Computed values

diffusion of the interstitial O along the coherent interface of C54 TiSi2(001) with O-terminated α-quartz SiO2(0001), SiO₂ strained -2.9% and -3.4% to fit a 1:1 ratio of surface cells at 0.1° rotation, in the setting with a shortest and c longest by PBEsol (remark: the same calculation in r2SCAN missed its lab check; an idealized interface) → segregation energy from the same defect in bulk TiSi2 (negative if bound) -2.67 eV
diffusion of the Ti vacancy along the coincidence interface of C54 TiSi2(001) with two sheets of graphene, matched at 1:4 surface cells, rotated by 0.1°, graphene strained by -2.8% and -3.4%, with a the shortest axis and c the longest by RPBE+D4 (remark: the same calculation in r2SCAN missed its lab check; an idealized interface; may depend on the cell's width; its electronic state is unsure; its dispersion energy is unsure) → segregation energy from the same defect in bulk TiSi2 (negative if bound) -2.87 eV